Simulation summary

Calculations on Sc3SiC (space group Pm-3m, cubic) with DFT-HSE06 yield an average DOS within approximately ±0.2 eV of the Fermi level of 0.385 states/eV per atom, a G_H of 98.30 GPa, an E_Hill of 230.4 GPa, an elastic constant C11 of 275.2 GPa, an elastic constant C12 of 37.83 GPa and an elastic constant C44 of 86.65 GPa.

Calculations on Hg7Sn (space group Fm-3m) with HSE12 yield an average DOS within approximately ±0.2 eV of the Fermi level of 0.278 states/eV per atom.

Calculations on Ti2CO (space group R3m) with DFT (LDA) yield an average DOS within approximately ±0.2 eV of the Fermi level of 0.219 states/eV per atom and a ⟨v_F⟩ of 2.938 10⁵ m/s.

Calculations on Mg4PdGa (space group I422, tetragonal) with revTPSS yield an average DOS within approximately ±0.2 eV of the Fermi level of 0.331 states/eV per atom.

With DFT-PBEsol, we obtain for Mg4IrCu (space group I422, tetragonal) (at 10 GPa) an average DOS within approximately ±0.2 eV of the Fermi level of 0.209 states/eV per atom.

With DFT-PBEsol, we obtain for AlBNP (space group Pmm2, orthorhombic) an average DOS within approximately ±0.2 eV of the Fermi level of 0.168 states/eV per atom and a ⟨v_F⟩ of 8.394 10⁵ m/s.

With DFT (LDA), we obtain for HfV3C2N2 (space group P3m1, trigonal) (lattice parameters set to HfTa3C2N2 values) an average DOS within approximately ±0.2 eV of the Fermi level of 0.895 states/eV per atom, a spin polarisation in the vicinity of the Fermi level of 8.81 % and a largest single-site spin moment (m_max) of 0.361 μB.

With HSE03, we obtain for PtIr2Cu3 (space group P-6m2) (+2.25% biaxial strain in the (0001) plane, other dimensions held) an average DOS within approximately ±0.2 eV of the Fermi level of 0.737 states/eV per atom, a strain energy E_s of 24.61 meV atom⁻¹ and an average in-plane stress (tensile positive) of 12.05 GPa.

Calculations on Zr2ZnAl (space group Pmmm, orthorhombic) with DFT-HSE06 yield an average DOS within approximately ±0.2 eV of the Fermi level of 0.575 states/eV per atom and a ⟨v_F⟩ of 3.545 10⁵ m/s.

With r2SCAN+SOC, we obtain for RuPt2AuAl2 (space group P-4m2, tetragonal) an average DOS within approximately ±0.2 eV of the Fermi level of 0.622 states/eV per atom.

Calculations on NbVInC (space group P-3m1, trigonal) with DFT-HSE06 yield an average DOS within approximately ±0.2 eV of the Fermi level of 0.442 states/eV per atom.

Calculations on CsCl-type YZn (at 0.5 GPa) with LDA+SOC yield an average DOS within approximately ±0.2 eV of the Fermi level of 1.186 states/eV per atom and a ⟨v_F⟩ of 2.756 10⁵ m/s.